crystal	theory	remark	harmonic free energy of adsorption at 10 Pa (200 °C) [eV]	harmonic free energy of adsorption at 10 Pa (300 °C) [eV]	harmonic free energy of adsorption at 10 Pa (400 °C) [eV]
Al(C2H5)2Cl on Al/Rh-terminated RhAl(110)	optB88-vdW//rev-vdW-DF2	the same calculation in rev-vdW-DF2 missed its lab check on binding energies	-0.31	-0.02	0.27
WOCl2 adsorbed on the W (110) facet	rev-vdW-DF2	this method missed its lab check on binding energies; some starts fell apart, so it may be short-lived	-3.73	-3.43	-3.14
CH3C(CH2)NCCH2 adsorbed on the Si-terminated CoSi2(111) surface	rev-vdW-DF2	this method missed its lab check on binding energies	-0.84	-0.54	-0.24
CH3CCH adsorbed on the Ru (10-11) facet	RPBE//rev-vdW-DF2	the same calculation in rev-vdW-DF2 missed its lab check on binding energies	-1.05	-0.79	-0.53
surface ring cyclo[C(CH2CH3)CH2CH2CH2CH] on Si-terminated IrSi(011) (in the setting with b < a < c)	rev-vdW-DF2	this method missed its lab check on binding energies	0.19	0.48	0.77
CH2CHOH adsorbed on the Mo (110) facet	r2SCAN+rVV10//rev-vdW-DF2	the same calculation in rev-vdW-DF2 missed its lab check on binding energies	-0.79	-0.51	-0.23
W((CH3)3CN)2(N(CH3)2)2 adsorbed on Si-terminated tetragonal WSi2(112)	r2SCAN+rVV10//rev-vdW-DF2	the same calculation in rev-vdW-DF2 missed its lab check on binding energies	-1.23	-0.84	-0.45
CH3CH(CH3)NCH2 on Al/Ni-terminated NiAl(110)	rev-vdW-DF2	this method missed its lab check on binding energies	0.16	0.45	0.73
CH3NCH2 adsorbed on Rh(111)	optB88-vdW//rev-vdW-DF2	the same calculation in rev-vdW-DF2 missed its lab check on binding energies	-0.36	-0.08	0.19
C6H6 adsorbed on Si-terminated Mo3Si(110)	rev-vdW-DF2	this method missed its lab check on binding energies	0.59	0.80	1.02
CH2CH2CH2CH2CHCH ring adsorbed on Ir(211)	rev-vdW-DF2	this method missed its lab check on binding energies	-0.82	-0.55	-0.28
NHNH on Hf/N-terminated HfN(100)	rev-vdW-DF2	this method missed its lab check on binding energies; the program warned about an electronic state	-1.82	-1.56	-1.32